Calculated properties

According to r2SCAN+rVV10, P42/mnm TiO2(101) on P42/mnm MoO2(100), which rearranged (remark: it rests on a soft mode; an idealized interface; this method failed its lab check) has a relaxed-ion A/C of the interface of 1.3 m²/F and a relaxed-ion EOT penalty of 0.5 Å.
At the r2SCAN+rVV10 level, the Fm-3m SrF₂ (110)/P4/mmm TiAl (110) interface (remark: an idealized interface; this method failed its lab check) shows a relaxed-ion A/C of the interface of -2.9 m²/F and a relaxed-ion EOT penalty of -1.0 Å.
According to r2SCAN+rVV10, the Fm-3m ZrO₂ (110) (distorted by relaxation)/P6₃/mmc Ti (0001) interface (remark: it rests on a soft mode; an idealized interface; this method failed its lab check) has a relaxed-ion A/C of the interface of -1.3 m²/F and a relaxed-ion EOT penalty of -0.4 Å.
According to r2SCAN+rVV10, the P2₁/c La₂SiO₅ (010)/Fm-3m Pt (111) interface, which rearranged (remark: an idealized interface; this method failed its lab check) has a relaxed-ion A/C of the interface of -3.3 m²/F and a relaxed-ion EOT penalty of -1.1 Å.